First-principles data

ZrSiO4 (I41/amd), Al on Si's site next to Y on Zr's site, charge -1, spin 1/2, about Cs symmetry, nucleus: Al with 4 O at 1.70 to 1.80 Å, part of the defect, 1.8 Å from the atom with the most spin by r2SCAN on HSE06 geometries (remark: the sign means little, as η is near 1) => quadrupole coupling eQVzz/h of ²⁷Al -12.4 MHz
AlN (aluminum nitride), scandium–titanium complex (Sc(Al)–Ti(Al)), charge -1, spin 1, about Cs symmetry, nucleus: Al with 4 N at 1.81 to 1.91 Å, 3.18 Å from the atom with the most spin, mean of 2 alike by HSE06 => quadrupole coupling eQVzz/h of ²⁷Al -4.01 MHz, field-gradient asymmetry η 0.55, net spin on the atom (in its Voronoi cell) 0.009 electrons, net s spin on the atom (in its PAW sphere) 0.002 electrons, net p spin on the atom (in its PAW sphere) 0.003 electrons, net d spin on the atom (in its PAW sphere) 0.001 electrons
sapphire (Al2O3), magnesium substitutional on aluminum (Mg(Al)), charge +1, spin 1, about C1 symmetry, nucleus: Al with 6 O at 1.83 to 1.99 Å, 6.6 Å from the atom with the most spin by DD-PBE0 on HSE06 geometries => quadrupole coupling eQVzz/h of ²⁷Al -2.53 MHz, net spin on the atom (in its Voronoi cell) -0.009 electrons
GaN (gallium nitride), aluminum–magnesium complex (Al(Ga)–Mg(Ga)), charge 0, spin 1/2, about C1 symmetry, nucleus: Al with 4 N at 1.85 to 1.91 Å, part of the defect, 3.8 Å from the atom with the most spin by PBEsol on HSE06 geometries (remark: may not be the lowest state of this charge; not fully relaxed; the cell is far too small for this state; not a gapped ground state in this method) => quadrupole coupling eQVzz/h of ²⁷Al -3.63 MHz, net spin on the atom (in its Voronoi cell) 0.001 electrons
C (Fd-3m), Al on C's site next to B on C's site, charge -1, spin 1/2, about C3v symmetry, nucleus: Al with 3 C at 1.78 Å and 1 B at 1.86 Å, part of the defect, 1.86 Å from the atom with the most spin by PBEsol on HSE06 geometries => quadrupole coupling eQVzz/h of ²⁷Al 14.3 MHz, net spin on the atom (in its Voronoi cell) 0.158 electrons